Simulation summary

crystal	symmetry	system	theory	mean distance from Si to 3 Si neighbours (for the defect's Si) [Å]
4H-SiC	P63mc	Si on C's site next to vanadium (V, which isn't a vacancy) on Si's site, 4H polytype, charge +1, C3v symmetry	HSE06 at r2SCAN's lattice	2.198